DFT results

Crystal & Space group & Case & Method & Remark & Density of states N(E) averaged over approximately EF ± 0.2 eV [states/eV per atom] \\
\hline
VTaNb₃N₅ & No. 8 & (001) biaxial strain, ε∥ = +2%, ε⊥ = 0 & r²SCAN & doubtful: the average over energy may be far from the value at the Fermi level itself, and can even change the other way & 0.093 \\